compound & symmetry & case & theory & remark & initial-state chemical shift of the Ti 2p binding energy with respect to the defect-free host, averaged over 2 atoms located 2.4 Å from the center of the defect [eV] & Ti 2p initial-state CLS (binding-energy scale, perfect-crystal reference) of one atom at a distance of 2.6 Å from the defect centre [eV] & initial-state chemical shift of the Ti 2p binding energy with respect to the defect-free host, averaged over 2 atoms located 3.2 Å from the center of the defect [eV] & initial-state chemical shift of the Ti 2p binding energy with respect to the defect-free host, averaged over 2 atoms located 4.6 Å from the center of the defect [eV] \\
\hline
anatase TiO2 & I41/amd & interstitial H, charge +1 & r2SCAN meta-GGA & such values missed their lab check, which had only other elements & -0.03 & 0.15 & 0.05 & 0.14 \\